- CrBr2Cl, nanosheet: r²SCAN (remark: doubtful: it includes the strain energy of another functional's geometry) formation enthalpy -1.3 eV atom⁻¹
- tetragonal scheelite BiVO4, point defect Bi_V⁰, 24-atom cell, from the pure elements: LDA (remark: doubtful: it includes the strain energy of another functional's geometry) formation energy E_f 7.3 eV
- Nb3VSe4Te4 (space group P3m1), I substituting for Te (site 3 of 4), 25% I: PBE+D3(BJ) DOS near EF (about ±0.4 eV) 0.567 states/eV per atom, spin polarization P close to the Fermi level -4.98 %, total spin moment per cell 0.857 μ_B, max. atomic spin moment ms 0.805 μ_B
- Zn6SeS2Te3 (space group P31m): PET-MAD-S 1.6 (machine-learned potential) formation enthalpy -0.7 eV atom⁻¹
- monoclinic CsH2PO4 (space group P21/m), point defect Si_P, 1 in 4: GGA-PBE energy of substitution 0.7 eV
- Zn5SeTe4 (space group R3m): Stillinger-Weber (force field) G_VRH 24.31 GPa, Hill-averaged Young's modulus 64.38 GPa, c11 96.21 GPa, c12 46.35 GPa, c13 41.57 GPa, c33 97.55 GPa
- 1T-TiSe2 (space group P-3m1), nanosheet, 2 layers: LDA WF 5.6 eV
- ScInGa2O6 (space group R3), point defect Ga_In⁰, 40-atom cell: GGA-PBEsol calculated widest gap in the density of states around EF 2.813 eV, calculated electronic gap between occupied and empty levels 2.813 eV